Computed values

## amorphous W61Co39
DFT-r2SCAN results
remark: a learned potential made the glass; some cells are partly ordered
density: 16.0 g/cm³

## a-Hf-Sc-Si-Al-O-N (cation ratio Hf:Sc:Si:Al = 52:24:17:7, N/(N+O) = 0.5)
r²SCAN+rVV10 results
remark: a learned potential made the glass
density: 7.21 g/cm³

## amorphous Ni–Cu–Si alloy (70 at.% Ni, 8 at.% Cu and 22 at.% Si)
DFT-r2SCAN results
remark: a learned potential made the glass
density: 7.988 g/cm³
mean coordination: 12.08
mean bond length: 2.475 Å
formation energy: -0.256 eV/atom

## amorphous Co–Ni–B alloy (38 at.% Co, 33 at.% Ni and 29 at.% B)
DFT-r2SCAN results
remark: a learned potential made the glass
density: 8.10 g/cm³

## amorphous Ti59Pb41 oxide
r²SCAN+rVV10 results
remark: a learned potential made the glass
density: 6.13 g/cm³

## a-As–Te (16 at.% As and 84 at.% Te)
r²SCAN+rVV10 results
remark: a learned potential made the glass
density: 5.627 g/cm³
Young's modulus: 18.021 GPa
mean coordination: 2.347
mean bond length: 2.777 Å
formation energy: 0.126 eV/atom

## amorphous Sn-doped In2O3 (5 cation % Sn)
r²SCAN+rVV10 results
remark: a learned potential made the glass
density: 6.890 g/cm³
Young's modulus: 114.651 GPa
mean coordination of the cations: 5.667
mean bond length: 2.157 Å
formation energy: -1.775 eV/atom

## amorphous Fe–Nb–Si–B alloy (63 at.% Fe, 7 at.% Nb, 18 at.% Si and 12 at.% B)
DFT-r2SCAN results
remark: a learned potential made the glass
density: 6.95 g/cm³

## a-Sn–Ge–Sb–Se (7 at.% Sn, 15 at.% Ge, 16 at.% Sb and 62 at.% Se)
r²SCAN+rVV10 results
remark: a learned potential made the glass
density: 4.809 g/cm³
Young's modulus: 18.752 GPa
mean coordination: 2.610
mean bond length: 2.540 Å
formation energy: -0.233 eV/atom

## amorphous Co–B alloy (67 at.% Co and 33 at.% B)
DFT-r2SCAN results
remark: a learned potential made the glass
density: 7.94 g/cm³

## amorphous titanium silicon tellurium oxide (Ti0.18Si0.09Te0.73O2)
r²SCAN+rVV10 results
remark: a learned potential made the glass
density: 4.992 g/cm³
Young's modulus: 47.216 GPa
mean coordination of the cations: 4.241
mean bond length: 1.916 Å
formation energy: -1.648 eV/atom

## a-Sb–Te–Se (55 at.% Sb, 38 at.% Te and 7 at.% Se)
r²SCAN+rVV10 results
remark: a learned potential made the glass
density: 5.919 g/cm³
Young's modulus: 24.132 GPa
mean coordination: 2.662
mean bond length: 2.873 Å
formation energy: 0.009 eV/atom